[HSE06-D3(BJ)//r2SCAN+rVV10] amorphous SiO2 with 4.1 OH/nm², reaction Mo(CO)6 → Mo(CO)5* + CO at a full inhibitor layer of HCOOH (bound by HCOOH + OH* → CHO2* + H2O; 4.1 per nm²), less one molecule per cell,, 1.45 nm² cell (remark: not checked against measurements; one patch of a glass that a learned potential made; the slab has a lower form): saddle-point energy relative to the isolated reactants = 1.01 eV, Ea from the adsorbed state = 1.80 eV, change in transition-state energy on inhibition, inhibited minus uninhibited, most favourable site on each surface = 0.76 eV, reaction energy from the separated reactants to the adsorbed products = 0.82 eV, ΔE, separated reactants → separated products = 0.96 eV
[rev-vdW-DF2//r2SCAN+rVV10] clean W(110), reaction Ru(EtCp)2 → C14H17Ru* + H* (by C-H scission; Ru(EtCp)2 = bis(ethylcyclopentadienyl)ruthenium) at a full inhibitor layer of ethanol (bound by EtOH → C2H5O* + ½ H2; 6.7 per nm²), 1.48 nm² cell (remark: not checked against measurements; an unconfirmed saddle): saddle-point energy relative to the isolated reactants = 1.77 eV, Ea from the adsorbed state = 2.35 eV, change in transition-state energy on inhibition, inhibited minus uninhibited, most favourable site on each surface = 5.23 eV